Calculated properties

At the PET-OMat-S (machine-learned potential) level, BaCu4As2 (R-3m) (+1.6% biaxial strain in the (0001) plane) shows an energy relative to the unstrained cell of 4.728 meV/atom and a mean in-plane stress, positive in tension of 2.573 GPa.
According to BEEF-vdW, carbon dioxide (Fm-3m) has a density of states within about 0.2 eV of the Fermi level of 0.823 states/eV per atom, a mean Fermi velocity of 3.540 10⁵ m/s and an energy relative to the Pa-3 structure of 3735 meV/atom.